First-principles data

DFT-PBE run on Cs2SnPbCl3Br3 in Pm (remark: doubtful) finished: shortest distance from Cl to its first shell of neighbours = 2.753 Å, longest distance from Cl to its first shell of neighbours = 2.979 Å